SrGa2O4 (Pnma) by r2SCAN → first-step mass uptake from ice 18.6 %